Simulation summary

DFT-r2SCAN run on RbSc(CO3)2 [C2/c, no. 15] finished: electron effective mass along b = 1.1 mₑ, effective mass of electrons at an angle of 6° to the normal of the (100) plane = 1.2 mₑ, electron effective mass me* at 6° from c = 3.1 mₑ
r2SCAN+rVV10 run on C9H10ClN3O [P-1, no. 2] finished: me* at 12° from [110] = 2.5 mₑ, me* at 23° from [1−10] = 5.1 mₑ